At the r2SCAN+U level, BaSrCoUO6 (P21) shows an E<sub>f</sub> of -2.9 eV/atom.
According to r²SCAN, the (221) surface of CsCl-type MgTl has a work function Φ of 3.8 eV.
At the r²SCAN level, Mn7Ni5Al4 (P-43m) shows an E<sub>f</sub> of -0.3 eV/atom.
At the r²SCAN level, the (110) surface of ScZrAgGa (F-43m) shows a work function Φ of 4.0 eV.
According to r2SCAN+rVV10, KWO<sub>3</sub> (Pm-3m) has a calculated bandgap of 0.0 eV.
At the r2SCAN+rVV10, with faces that a learned potential relaxed and DFT didn't level, Cs<sub>2</sub>MnSe<sub>2</sub> (Pccm) shows a 5 nm particle formation energy from slabs optimized with a machine learning potential rather than DFT of -1.193 eV/atom.
At the r²SCAN level, Ba<sub>2</sub>HfZrO<sub>6</sub> (Fm-3m) shows a calculated density of 7.22 g/cm³, an E<sub>compound</sub> − E<sub>competing</sub> phases of 0 meV atom⁻¹ and a cohesive energy (E<sub>coh</sub>) of 6.94 eV/atom.
At the vdW-DF3-opt2 level, Cs<sub>3</sub>Cu<sub>8</sub>Sb<sub>4</sub> (C2/m) shows an E<sub>f</sub> of -0.1 eV/atom.
According to DFT-LDA, ScZrRuCu (P4/nmm) (compare: mixture) has a DFT-LDA atomic volume of 16.15 Å3/atom and a LDA-calculated formation enthalpy ΔH<sub>f</sub> at 0 K of -0.410 eV/atom.
At the r²SCAN level, WB<sub>2</sub>O<sub>6</sub> (Pmn2<sub>1</sub>) shows an atomic volume of 12 Å3/atom.
At the r²SCAN level, Nb<sub>3</sub>V<sub>5</sub>O<sub>20</sub> (P4) shows a calculated bandgap of 1.9 eV.
At the r²SCAN level, the (0001) surface of Y<sub>5</sub>Si<sub>3</sub>C (P6<sub>3</sub>/mcm) (different surface termination) shows an E<sub>surf</sub> of 1.2 J/m2.
As measured, GeO2 (rutile, P42/mnm) has a density of 6.2777 g/cm³ (298 K, X-ray density) and a cohesive energy of 340.9 kcal/mol. At the r²SCAN level, α-cristobalite GeO<sub>2</sub> shows a calculated density of 3.93 g/cm³, an E<sub>compound</sub> − E<sub>competing</sub> phases of 72 meV atom⁻¹ and a cohesive energy (E<sub>coh</sub>) of 4.93 eV/atom.
At the DFT-LDA level, Sc<sub>2</sub>HfCO<sub>2</sub> (P6<sub>3</sub>/mmc) shows a calculated density of 7.73 g/cm³, an E<sub>compound</sub> − E<sub>competing</sub> phases of 248 meV atom⁻¹ and a N(E<sub>F</sub>) of 0.08 per eV per atom.
According to vdW-DF3-opt2, WSeS (R3m) has an energy of exfoliation of 24.8 meV/Å².
According to r2SCAN+D4, LiGeSeS (P-1) has a calculated density of 3.56 g/cm³ and an E<sub>compound</sub> − E<sub>competing</sub> phases of 23 meV atom⁻¹.
At the r²SCAN level, CuMg<sub>2</sub>BS<sub>4</sub> (Pmn2<sub>1</sub>) shows an atomic volume of 18 Å3/atom.
At the TASK level, Sn<sub>2</sub>TaF<sub>9</sub> (P-3m1) shows a calculated smallest vertical gap minus fundamental gap at the TASK level of 0.00 eV.
At the r²SCAN level, the (110) surface of PdAs<sub>2</sub> (Pa-3) shows an E<sub>surf</sub> of 1.1 J/m2.
According to r²SCAN, the (101) surface of Zr<sub>4</sub>Sb<sub>2</sub>O (I4/mmm) has an E<sub>surf</sub> of 0.9 J/m2.
According to r²SCAN, Sc2PbC (P63/mmc) has a net magnetization of 0.0 μ_B/atom.
According to r2SCAN+rVV10, K<sub>3</sub>Ni<sub>5</sub>ZnAs<sub>6</sub> (Imm2) has a calculated density of 5.16 g/cm³, an E<sub>compound</sub> − E<sub>competing</sub> phases of 59 meV atom⁻¹, a cohesive energy (E<sub>coh</sub>) of 3.56 eV/atom and a N(E<sub>F</sub>) of 0.54 per eV per atom.
At the HSE06 with spin-orbit coupling where it matters, over all directions level, InAlO<sub>3</sub> (R3c) shows a conduction-band effective mass of 0.32 m0.
At the r²SCAN level, the (11-23) surface of Co3CuSi4 (R3) (no spin) shows an E<sub>surf</sub> of 1.4 J/m2.